Simulation summary

TiAl3(001)/CaGe2O5(010) by r2SCAN+rVV10 => shortest distance across the interface 1.85 Å, interfacial dipole energy -0.02 eV